Computed values

Task: estimate the HSE06 result for a Ge dangling bond back-bonded to three Ge atoms near the GeO2/Ge(001) interface (1.5 Å into the Ge from interface 2, total charge -1, reaction: Ge-H → H in one of that atom's back bonds) (remark: one path at one site in one model; not checked against measurements).
Answer: energy of the transition state relative to the neutral passivated site alone and an electron at the conduction edge of Ge 1.38 eV and energy of the final state relative to the neutral passivated site alone and an electron at the conduction edge of Ge 1.04 eV